formula & symmetry & system & lab value & functional & remark & result \\
\hline
two layers of pseudomorphic Cu on Mo(110) & - & - & - & DFT (PBEsol) & the added element's arrangement is assumed & work function 4.4 eV \\
Ir & Fm3̄m & (5 5 1̄) free surface, stepped surface with (110) terraces, unreconstructed & - & RPBE on rescaled PBEsol geometries & not checked against measurements & work function 4.9 eV \\
Pd₂Al₃ & P3̄m1 & (101̄0) slab, D513 structure, 18.2 Å slab, cut between atomic planes 1.22 Å apart, with Al outermost on one side and Pd and Al on the other, reconstructed in a cell of 5.16 × 8.43 Å & - & DFT (r2SCAN) & - & work function (on the side cut with Al outermost) 4.5 eV; work function (on the side cut with Pd and Al outermost) 4.3 eV \\
WSi₂ & - & (5 4 3̄) free surface, (110) vicinal, C11b, non-reconstructed & - & r²SCAN+rVV10 on rescaled PBEsol geometries & not checked against measurements & work function 4.3 eV \\
TiB₂ & P6/mmm & (112̄0) slab, AlB₂-type structure, relaxed 1×1 slab of 16.6 Å, cut between atomic planes spaced 1.51 Å, each face terminated by both Ti and B & TiB2 (P6/mmm): work function 4.1 eV (298 K) & DFT (r2SCAN) & - & work function 4.7 eV \\
W & Im-3m & (833) surface, unreconstructed, vicinal to (211) & W (Im-3m): work function 4.54 eV (filament) & LDA on rescaled PBEsol geometries & not checked against measurements & work function 4.5 eV \\